Simulation summary

1. Ga4N3P(11-20) (R3m), d_slab = 5.0 Å: PET-OMat-S (machine-learned potential) surface energy γ 1.02 J/m^2